Q: What does GGA-PBEsol give for the (0001) Fe3Ni2 surface [R-3m, no. 166] (t_film = 12.3 Å) (remark: doubtful: it includes the strain energy of another functional's geometry)?
A: The surface formation energy is 2.5 J m-2.

Task: estimate the GGA-PBEsol result for InGaS2 [Pmn21] (remark: without LO-TO splitting).
Answer: highest-frequency Γ mode without LO–TO splitting 357 cm-1

Task: estimate the HSE06@PBE result for a two-dimensional crystal of BiSb3Te6.
Answer: electron affinity χ 4.0 eV

Task: estimate the GGA-PBEsol result for a Cl atom occupying a Te lattice site in maslovite (BiPtTe) (1 out of 8).
Answer: substitutional energy 0.4 eV